Al2RhTa(110) surface (space group P4/mmm), 16.5 Å thick film; r2SCAN+SOC; workfunction: 4.50 eV
ZrTiSe3Te (space group P3m1), neutral Te-on-Ti antisite, 54-atom cell, from the pure elements; r2SCAN+D3(BJ); formation energy: 3.73 eV